{"formula": "p(2×2)-O/Ir(111) (0.25 ML, fcc hollow)", "case": "I atom (bonded to H, and to Ir of the surface; donating an H bond to O) of intact adsorbed HI, coverage 0.98 per nm²", "xc": "r²SCAN+rVV10", "remark": "at best metastable, as a reacted form is lower", "bond length I-H [Å]": 1.64, "bond length I-Ir (to the surface) [Å]": 2.68, "hydrogen-bond length from H to its acceptor (donated to O) [Å]": 2.25, "height above the adsorbate-free surface's top heavy atom [Å]": 1.5}